Crystal & Space group & Case & Functional & Remark & Result \\
\hline
layer of adsorbed CN on aluminum-terminated RuAl (100) & - & 1.07 nm² of surface per periodic cell & optB88-vdW//rev-vdW-DF2 & not checked against measurements; at best metastable in rev-vdW-DF2; may be far too high, as forms that rebuild the surface were set aside & mean formation energy per adsorbate at 14.9 per nm², referenced to CH4(g), NH3(g) and H2(g) 3.06 eV \\
Si4O5N2 on Si(001) & - & Si dangling bond (backed by three Si, a model of the Pb1 centre) near the interface, 1.0 Å into the Si from interface 2, total charge +1, reaction: Si-H + H in a bond of the channel → bare Si + H2 & r2SCAN & one path at one site in one model; the H2 is bound to the site; the reactants have a lower arrangement; the same calculation in HSE06 missed its lab check & initial-state energy relative to the isolated neutral dangling bond, gas-phase H2 and a hole at the Si valence-band maximum 0.17 eV \\
MgO & - & C_O center, charge +3, spin 1/2, about Cs symmetry, nucleus: Mg with 5 O at 1.96 to 2.15 Å and 1 C at 2.19 Å, 2.19 Å from the atom with the most spin, mean of 2 alike & HSE06 & this charge is never the stable one & integrated spin magnetization in the atom's Voronoi volume 0.012 electrons; PAW-sphere p spin population of the atom 0.002 electrons; d contribution to the site's PAW-sphere spin magnetisation 0.002 electrons \\
polycrystalline C11b WSi2 interconnect line with a 0.5 nm nonconducting liner & - & trench twice as deep as wide, 295 K, diffuse (p = 0) walls, grain length equal to conductor width & PBEsol + a Boltzmann-Landauer line model & not checked against measurements; some of the line model's inputs missed their lab checks; the grain boundaries' resistance may depend on the cell; the grain boundaries' resistance may not be converged; another form of a grain boundary would change it & normalized line resistance R/L for a 8 nm trench width 27900 Ω/μm; normalized line resistance R/L for a 10 nm trench width 13600 Ω/μm; normalized line resistance R/L for a 15 nm trench width 3820 Ω/μm; normalized line resistance R/L for a 20 nm trench width 1590 Ω/μm; normalized line resistance R/L for a 50 nm trench width 109 Ω/μm \\
vitreous Si2N2O & - & one H2 molecule, at the bottleneck of one simulation cell, within a ring of 6 Si, 2 N and 4 O, centered 1.97 Å from the nearest atom of the unperturbed glass, shortest contact H···O 2.13 Å & r2SCAN+rVV10 & a learned potential made the glass & site-to-site jump distance across the barrier 5.7 Å; maximum host-atom displacement between the endpoints of the migration step 0.1 Å; ΔE‡ for that one hop from the shallower to the deeper site (coarser settings) 0.71 eV; saddle-point energy of that single hop relative to its lower-energy endpoint (lower-precision settings) 1.25 eV \\
the reaction CCHOH* → CHC* + OH* on Ru(0001) & - & - & rev-vdW-DF2 & - & transition-state C–O bond length for the bond being broken 2.13 Å; transition-state imaginary-mode wavenumber with immobile slab atoms, sign dropped 286 1/cm; Bader charge on the adsorbate in the transition state (net) -0.88 e; E_ZPE(TS) − E_ZPE(IS) -0.11 eV \\
amorphous In-Ga-Zn oxide (In:Ga:Zn = 4:2:3) & - & H atom (neighbours In at 1.75 Å (which has 4 O), In at 2.09 Å (5 O); nearest O at 2.41 and 2.52 Å) at interstitial H (charge -1; as H on metal; nearest metals In at 1.7 Å, In at 2.1 Å, Zn at 2.9 Å, Ga at 3.0 Å and In at 3.1 Å) & r2SCAN & such values missed their lab check, which had only other elements; a learned potential made the glass; usually not the lowest form at this charge & electric quadrupole coupling constant C_Q of the ²H nucleus 0.067 MHz; quadrupole asymmetry parameter η 0.14 \\
alpha-Al2O3 & R-3c & Ge on Al's site next to a vacancy of O, charge -2, spin 1/2, about C1 symmetry, nucleus: O with 4 Al at 1.84 to 2.19 Å, 3.3 Å from the atom with the most spin & DD-PBE0 on HSE06 geometries & - & isotropic part of the ¹⁷O hyperfine tensor -42.2 MHz; anisotropic part b of the ¹⁷O hyperfine interaction (A∥ = a_iso + 2b) -4.46 MHz; ¹⁷O NQCC 2.28 MHz; integrated spin magnetization in the atom's Voronoi volume 0.041 electrons \\
a free-standing (011) film of 10 cation layers cut from polar orthorhombic (Pca21) HfO2 & - & polar axis c, bare & r2SCAN+rVV10 & the same calculation in HSE06 missed its lab check; it may have no barrier to the lower form; only metastable; the k-mesh can miss a band edge & ionisation energy from the bulk band edge (polarisation's positive face) 4.97 eV; depth of the bulk valence band maximum below the vacuum level of the negative polar face 7.90 eV \\
Mo(CH2CHCHCH2)(ads) → Mo(CH2CHCCH2)(ads) + H(ads) on the Mo(110) surface & - & - & harmonic transition-state theory on r2SCAN+rVV10//rev-vdW-DF2 & the same calculation in rev-vdW-DF2 missed its lab check on barriers; a bond is so stretched that an adsorbate may be little more than its pieces & log10(k_rev/s⁻¹) at 300 °C, per site at unit coverages 3.1 \\
bare amorphous InGaZnO4 & - & reaction GaMe3 → GaMe2* + Me* (dissociative adsorption), 1.16 nm² cell & RPBE//r2SCAN+rVV10 & not checked against measurements; one patch of a glass that a learned potential made & E_ads before reaction (negative = bound) -0.36 eV; reaction energy relative to the separated reactants -0.65 eV; reaction energy (from the separated reactants to the product, at the best site found) -1.40 eV \\
gas-phase reaction Si(OCH3)3(CH2CH2CH3) + Si(OH)3(Si(OH)3) → Si(OCH3)2(Si(OH)3)(CH2CH2CH3) + Si(OH)3(OCH3) & - & second reactant: a molecular model of an oxygen vacancy, which is an Si-Si bond; surface modeled: silica & ωB97X-D3(BJ) & - & entropy of activation at 298 K with respect to the free reactants (singlet channel, 1 bar standard state) -260.1 J/(mol K); ZPE contribution to ΔH‡ relative to the separated reactants on the singlet surface 15.4 kJ/mol \\
Re-for-Ti substitution in a freestanding monolayer of TiS3 & - & - & dielectric-dependent range-separated hybrid r2SCAN & - & q at EF = E_VBM + Eg/2 1 e; most positive stable charge state 1 e; smallest stable q (signed) 0.00 e \\
beta-Si3N4 & P63/m, no. 176 & Sn_Si center, μ_tot(q = -1) = 1 μB, μ_tot(q = -2) = 0 μB & r2SCAN + one-dimensional multiphonon theory with HSE06 coupling & one charge is never the lowest (negative U); it has rearranged away from the named sites; one vibration describes it poorly; other routes probably dominate; such values missed their lab check badly, and real capture can be far faster & direct multiphonon hole capture cross-section at room temperature, charge state -2 1.5e-19 cm² \\
hydroxylated m-ZrO2(-111) with 4.5 bridging OH/nm² & - & reaction C4H10O3P* + H2 → BuPO3H2 + H* at a full inhibitor layer of butylphosphonic acid (bound by BuPO3H2 + OH* → PC4H10O3* + H2O; 4.5 per nm²), cell footprint 1.33 nm² & r2SCAN+rVV10 & this method missed its lab check on layers' densities and losses; other bonds change too; the reference surface relaxed to a lower form & adsorbed-product state energy with respect to the isolated reactants 2.71 eV; ΔE, separated reactants → separated products 3.40 eV; E_des of the gaseous product 0.69 eV \\
the gas-phase dissociative electron attachment e⁻ + TiHF → TiF + H⁻ & - & - & B2GP-PLYP-D3(BJ)//ωB97X-D3(BJ) & not checked against measurements & thermochemical threshold at 0 K 2.25 eV \\
N2H4 on Rh(211) & - & - & rev-vdW-DF2 & this method missed its lab check on binding energies & ΔG_ads (harmonic approximation, 200 °C, 10 Pa) -0.51 eV; ΔG_ads (harmonic approximation, 300 °C, 10 Pa) -0.26 eV; ΔG_ads (harmonic approximation, 400 °C, 10 Pa) -0.01 eV \\
aqueous oxidation of the Si-Si bond of SiH3-SiH3 (a cluster model of silicon) by H2O2 & - & stepwise oxidative pathway, 1 M etchant, 3 added explicit waters & ωB97M-V/C-PCM//B3LYP-D4 & this method missed its lab check & activation free energy at 25 °C (largest rise from the reactants or any earlier minimum) 144.6 kJ/mol; log10 of the reaction rate per bond in 1/s from the Eyring equation at 25 °C with 1 M etchant -12.5 \\
dissociation of adsorbed SiClN(CH3)2 into adsorbed N(CH3)2 and SiCl on the Si-terminated NbSi2(10-12) surface & - & - & harmonic transition-state theory on rev-vdW-DF2 & this method missed its lab check on barriers & log10 of the forward rate constant in s⁻¹ at 200 °C 9.3; log10 of the forward rate constant in s⁻¹ at 300 °C 10.0; log10 of the forward rate constant in s⁻¹ at 400 °C 10.5; log10(k_rev/s⁻¹) at 300 °C, per site at unit coverages 6.8 \\
non-crystalline In–Ga–Zn oxide with [In]:[Ga]:[Zn] = 1:3:6 & - & Zn atom (neighbours O at 1.91, 1.98, 2.00 and 2.09 Å; nearest metal Ga at 2.76 Å; 3.48 Å from the defect) at interstitial H (charge 0; as H on metal; nearest metals Zn at 1.8 Å, Zn at 1.8 Å, Ga at 2.4 Å, Ga at 2.7 Å and Zn at 3.0 Å) & LAK on r2SCAN geometries & a learned potential made the glass; the structure isn't a minimum in HSE06; this form is never the stable one in HSE06 & local s spin magnetization inside the PAW sphere -0.002 electrons; atomic p spin population (PAW sphere) -0.001 electrons; net spin of d character in the atom's projector augmented-wave sphere 0.004 electrons \\
pseudomorphic Al0.25Ga0.75N on GaN(0001) & - & Ga atom (bonded to 4 N at 1.95 to 1.96 Å; 3.4 Å from the defect's centre; 4.2 Å into the Al0.25Ga0.75N from the interface at the Ga face (0001) of GaN) at interstitial H (charge +1; 5.4 Å into the Al0.25Ga0.75N from the interface at the Ga face (0001) of GaN) in a stack & PBEsol ΔSCF on HSE06 geometries & atoms' shifts narrowly missed their lab check; one small model of the interface; the alloy is an ordered stand-in; includes this model's interface dipole & Ga 2p core-level shift relative to the mean binding energy inside defect-free GaN 0.44 eV; initial-state contribution to the Ga 2p core-level shift relative to the mean line position inside defect-free GaN 0.40 eV; contribution of final-state effects to the gallium 2p XPS peak shift from the mean position inside the GaN without the defect 0.04 eV \\
regular Hf-O bond near the interface of monoclinic HfO2(001) on amorphous SiO2 & - & 0.3 Å into the monoclinic HfO2 from interface 1, total charge 0, reaction: Hf-O + HF → Hf-F + H-O & HISS & one path at one site in one model; the bonds that change differ from those named; not checked against measurements & ΔEIS vs. neutral site + HF(g) -0.24 eV; transition-state energy relative to the isolated neutral site and gas-phase HF 0.11 eV; EFS relative to neutral site + HF(g) -0.37 eV \\
sp²-bonded amorphous BN with a single Al interstitial & - & defect charge +3, energetically preferred site of each cell, arithmetic mean over cells & r2SCAN & this method missed its lab check; the glass is a bond-switching model & first-neighbour distance of the Al atom 1.82 Å \\
clean W(110) surface & - & surface W atom (bonded to 10 W, and to C and Co of the adsorbate; level with the adsorbate-free surface's top heavy atom) beside the adsorbed product of the step CoCp(CO)2 → Co(C5H5)(CO)* + CO*, adsorption density 0.88 nm⁻² & PBEsol ΔSCF on r2SCAN+rVV10 geometries & its lab check passed, but had no case like this; the product may have lower forms & EB(W 4f7/2) (EF = 0, calibrated to one experimental line) 31.13 eV; W 4f7/2 CLS relative to the substrate component -0.27 eV \\
overlayer of OH on the Mo/N-terminated (001) surface of β-Mo2N & - & 1.08 nm² of surface per periodic cell & RPBE//rev-vdW-DF2 & not checked against measurements & ΔEf per adsorbate at 12.0 nm^-2 vs. H2O(g) and H2(g), mean -0.51 eV; ΔEf per adsorbate at 13.0 nm^-2 vs. H2O(g) and H2(g), mean -0.34 eV; ΔEf per adsorbate at 14.8 nm^-2 vs. H2O(g) and H2(g), mean -0.10 eV; ΔEf per adsorbate at 16.7 nm^-2 vs. H2O(g) and H2(g), mean 0.15 eV \\
non-crystalline In–Ga–Zn oxide with [In]:[Ga]:[Zn] = 3:2:1 & - & O atom (neighbours Ga at 1.85 Å (which has 4 O), Zn at 1.96 Å (4 O), In at 2.07 Å (4 O); 3.66 Å from the defect) at an O vacancy holding one H (charge 0; as H on metal; the missing O was bonded to 3 In; nearest metals In at 2.0 Å, In at 2.3 Å, In at 2.5 Å, In at 3.0 Å and In at 3.5 Å) & r2SCAN & not checked against measurements; a learned potential made the glass; it may ionize in a larger cell; this form is never the stable one in HSE06 & ¹⁷O a_iso -66.6 MHz; smallest-magnitude principal component of the oxygen-17 hyperfine interaction -54.4 MHz; intermediate-magnitude principal value of the ¹⁷O hyperfine tensor -54.7 MHz; ¹⁷O hyperfine coupling Azz (largest-magnitude principal value) -90.6 MHz \\
isolated neutral In–Hf atom pair & - & b = 0 trajectory on the lowest electronic state found, as a function of relative translational energy & scalar-relativistic Hartree-Fock & not checked against measurements; lacks spin-orbit coupling, which matters here & r_min(E = 1 eV) 2.371 Å; r_min(E = 3 eV) 2.162 Å; r_min(E = 10 eV) 1.865 Å; r_min(E = 30 eV) 1.553 Å; r_min(E = 100 eV) 1.234 Å \\
H3O⁺-mediated Si–N hydrolysis in the SiN_x cluster model Si(NH2)F2-NHSiH3 in aqueous acid & - & associative pathway, 3 additional explicit waters, etchant concentration 1 mol/L & LC-ωPBE-D3(BJ)/SMD//B3LYP-D4 & this method missed its lab check & Gibbs energy change from the isolated reactants to the fourth transition state (silicon–oxygen bond formation) at 25 °C -13.9 kJ/mol; free energy ΔG of the fourth reaction intermediate referenced to infinitely separated reactants (adduct, 25 °C) -50.7 kJ/mol; Gibbs energy of the fifth transition state relative to the separated reactants (Si-N breaks and H transfer, 25 °C) -2.8 kJ/mol; Gibbs free energy of the product complex relative to the separated reactants at 25 °C -76.3 kJ/mol \\
gas-phase dissociation Mo(CO)5(CNMe) → Mo(CO)5 + CNMe & - & CNMe: methyl isocyanide & B2GP-PLYP-D3(BJ)//ωB97X-D3(BJ) & not checked against measurements & BDE at 0 K 2.01 eV \\
reaction Ti(N(CH3)2)3(NH2)(Cp)* → Ti(HN(CH3)2)(N(CH3)2)2Cp(NH)* on N/Ti-terminated TiN(100) & - & - & optB88-vdW//rev-vdW-DF2 & this method puts whole depositions too far uphill & energy change of the surface reaction, each species adsorbed on its own -0.91 eV \\
isolated neutral Rb–Zr atom pair & - & collision treated classically, repulsive wall only, lowest state found, as a function of relative translational energy & scalar-relativistic r2SCAN & not checked against measurements & momentum-transport cross section for collisions at 100 eV 5.11 Å²; momentum-transport cross section for collisions at 300 eV 3.10 Å²; momentum-transport cross section for collisions at 1000 eV 1.61 Å²; momentum-transport cross section for collisions at 3000 eV 0.838 Å² \\
S in place of one Si atom in the top plane of the Ni/Si-terminated NiSi(111) surface & - & axes b < a < c & rev-vdW-DF2 & - & S height above the topmost atoms of the clean surface 0.12 Å; off-site displacement of S 0.19 Å; shortest S–Ni distance 2.24 Å; shortest S–Si distance 2.68 Å; Bader charge on S -0.52 e; largest host-lattice atomic displacement u_max 0.13 Å \\